Simulation summary

At the HSE06@PBE level, hexagonal Cs5LiSe3 in P-62m (external pressure of 2 GPa) shows a theoretical Eg (direct) of 2.292 eV.
At the PBE0 level, tetragonal ordered Hf0.25Zr0.75S2 in P-4m2 shows a theoretical Eg (direct) of 2.336 eV.
At the HSE06@PBE level, trigonal HfSnSSe3 in P3m1 (-1.5% (0001) biaxial strain) shows a theoretical Eg (direct) of 1.610 eV.
At the PBE0@PBE level, trigonal ZrMo2O8 in P-3m1 shows a theoretical Eg (direct) of 5.689 eV.
According to DFT (PBEsol), orthorhombic InB2AlP4 in Amm2 has a theoretical Eg (direct) of 0.303 eV.
At the GW (G₀W₀@LDA) level, Sc2InN3 in P-3m1 shows a theoretical Eg (direct) of 3.259 eV.
According to HSE06@PBE, Mg2GeSiO6 in R3 (-1.2% biaxial strain in the (0001) plane) has a theoretical Eg (direct) of 6.866 eV.
At the DFT-LDA level, tetragonal Sr3ZrHf2O9 in P4/mmm shows a theoretical Eg (direct) of 3.670 eV.